Crystal  Symmetry  Case  Functional  Remark  Result
rhombohedral Ga₃Al₂PAs₄  R3m, rhombohedral  +2% [0001] uniaxial strain  GFN1-xTB (tight binding)  -  strain energy 2.769 meV per atom; stress along the uniaxial loading direction (positive for tension) 1.939 GPa
Au2BiScO4  P-3m1  -1.5% biaxial strain in the (0001) plane  DFT-PBEsol  -  strain energy 2.785 meV per atom; half-trace of the in-plane stress tensor (compression negative) -1.799 GPa
tetragonal Fe₇PtPd₆  P4/mmm, tetragonal  (001)-plane biaxial strain: +1.5%, cell clamped out of plane  EAM (force field)  -  strain energy 6.943 meV per atom; half-trace of the in-plane stress tensor (compression negative) 5.417 GPa
In₄TeSeS₂  -  sheet, ε_yy = +2%, other strain components zero, y in-plane and ⊥ shortest lattice vector  SevenNet-0 (machine-learned potential)  -  strain energy 1.829 meV per atom; in-plane uniaxial stress (+ tensile, − compressive) 0.810 N/m
monoclinic AuInSn₃  Cc, monoclinic  (100)-plane biaxial strain: +1%, cell clamped out of plane  revPBE  doubtful  strain energy 1.761 meV per atom
MoSSe  P3m1  +1% biaxial strain in the (0001) plane, other dimensions held  PBE+D3(BJ)  -  strain energy 2.608 meV per atom; half-trace of the in-plane stress tensor (compression negative) 2.453 GPa
monoclinic Sn₃PbGe₄Si₄  Cm, monoclinic  -1% [010] uniaxial strain  GFN1-xTB (tight binding)  -  strain energy 0.571 meV per atom; stress along the uniaxial loading direction (positive for tension) -0.709 GPa
Nb4S3Se5  P3m1  +1.5% biaxial strain in the (0001) plane  PBE+D3(BJ)  -  strain energy 5.502 meV per atom; half-trace of the in-plane stress tensor (compression negative) 3.021 GPa